{"compound": "Ba₂MgAu", "system": "(110)-cut slab, thickness ≈ 8 Å, indices referred to the ordered cell, Ni substituted for the outermost Au", "method": "HSE03", "vacuum work function [eV]": 2.3}